CdGa₄O₈Zn (space group F-43m); GFN1-xTB (tight binding); mean atomic volume 11.9 Å³/atom